First-principles data

Calculations on a Si vacancy with added 2 H near the interface of nitrided SiO2 on 4H-SiC(11-20) (2.2 Å deep in the 4H-SiC, measured from interface 1) with r2SCAN (remark: one site in one model; the defect moves or rebonds away from this site; includes a wider rearrangement of the stack; a broken-symmetry spin state; not checked against measurements) yield a total energy gain from adding 2 free H atoms, charge state 0 throughout of 7.92 eV.
With rev-vdW-DF2, we obtain for the band of the Si-O stretch of OH bonded to Hf and Si (one mode per cell) at the reacting site after the step Hf-O-H* + HfCl4 → Hf-O-HfCl3* + HCl (earlier: HfCl4 binds at O-H and loses Cl as HCl, then H2O replaces the grafted group's Cl with OH, releasing HCl (three times)) on α-cristobalite SiO2(101) slab bearing 4.9 single silanols (≡Si-OH) per square nanometer of surface (cell area 1.6 nm²) (remark: not checked against measurements; the product may have lower forms; less sure, as it couples to atoms that were held) an integrated IR absorption intensity per cell, polarised along the surface normal of 3.5 km/mol.
With r2SCAN ΔSCF on r2SCAN+rVV10 geometries, we obtain for an O atom (in C2CoNO3; bonded to C; one of 2 alike) of the adsorbed product of the step Co(CO)3(NO) → Co(CO)2(NO)* + CO on hydroxylated (-111) surface of monoclinic HfO2 with 2.3 terminal and 2.3 bridging OH groups per nm² (coverage = 0.76/nm2) (remark: its lab check passed, but had no case like this; the product may have lower forms; less sure, as electrons probably drifted into a level that the hole pulls down) an O 1s core-level binding energy (CLBE, from the surface's pre-adsorption vacuum level, aligned to one measured peak) of 538.25 eV, an EB(O 1s) − EB(substrate O 1s) of 3.05 eV and a final-state contribution to the O 1s core-level shift relative to the substrate peak of 0.83 eV.
Calculations on Na on Al's site in α-Al2O3 (R-3c) (charge 0, spin 1, about C1 symmetry, nucleus: O with 4 Al at 1.87 to 2.03 Å, 2.18 Å from the atom with the most spin) with HSE06 yield a local p-channel spin population (PAW-sphere projection) of 0.240 electrons.
Calculations on the post-reaction complex of the ligand exchange TiH2F2 + SiH4 → TiH3F + SiH3F in the gas phase (singlet spin state) with ωB97M-V//ωB97X-D3(BJ) (remark: not checked against measurements) yield an enthalpy minus the summed enthalpies of the isolated reactants, all at 298 K of 64.3 kJ/mol.
Calculations on the homogeneous gas reaction in which BBr3 and GeH4 swap ligands to yield BHBr2 and GeH3Br with r2SCAN-D4//ωB97X-D3(BJ) (remark: not checked against measurements) yield a ΔHr(T = 298 K) of -7.5 kJ/mol.
With HSE06, we obtain for Si on C's site next to a vacancy of C in C (Fd-3m) (charge -1, spin 1/2, about C2h symmetry, nucleus: Si with 6 C at 1.95 to 1.98 Å, part of the defect, 1.98 Å from the atom with the most spin) a Voronoi atomic spin population ρ of 0.016 electrons, a s-projected spin magnetization within the atom's PAW sphere of -0.009 electrons, a local p-channel spin population (PAW-sphere projection) of -0.024 electrons and a d-orbital spin population in the atom's PAW sphere of 0.049 electrons.
Calculations on the ligand transfer F* + SiCl2(CH3)2 → Cl* + SiFCl(CH3)2, which hands Cl to a top Sc atom (originally bonded to 5 F) on ScF3(100) (5-fold-coordinated site) (1.62 nm² surface cell) with rev-vdW-DF2//r2SCAN+rVV10 (remark: not checked against measurements) yield a relative energy of the most stable bound configuration found, referenced to the separated reactants of -1.30 eV and a reaction energy from the most strongly bound state found to the separated products of 1.00 eV.